{"compound": "(1 0 0) PuCu2Si2 surface", "space_group": "I4/mmm", "system": "d_slab = 7.9 Å", "method": "DFT (LDA)", "remark": "not the ground state", "DOS within ~0.2 eV of E_F [states/eV per atom]": 1.943, "DOS spin polarization near E_F [%]": 83.24, "highest spin moment of any atom [Bohr magnetons]": 5.079}